Simulation summary

Co7Ni5 (space group Pmm2) was studied in r2SCAN, where its magnetization M equals 1.3 μB per atom. triclinic Bi5Sb3O14 (space group P-1, #2) was studied in r²SCAN0, where its calculated bandgap energy equals 3.0 eV. Within r²SCAN+D3(BJ), triclinic C2H5NO2 (space group P1, #1) (at 4 GPa) is found to have an enthalpy relative to the P31 phase of 0.870 meV/atom. monoclinic TiPtTe4 (space group P2/m, #10) (at 1.5 GPa) was studied in LAK, where its density of states N(E) averaged over approximately E_F ± 0.2 eV equals 0.484 states/eV per atom.